Crystal	Space group	Functional	Remark	Enthalpy of mixing ΔH_mix from the P63mc end members ZrTe₂ and ZrS₂ [meV/atom]
ordered ZrTe₀.₂₅S₁.₇₅	Cm, monoclinic	HSE06+D3(BJ)	doubtful: it includes the strain energy of another functional's geometry	9.689